Calculated properties

crystal & system & functional & valence band maximum below the vacuum level [eV] \\
\hline
CuPt-ordered InAlP2 (11-20) & 8.1-Å-thick slab & PBE & 5.53 \\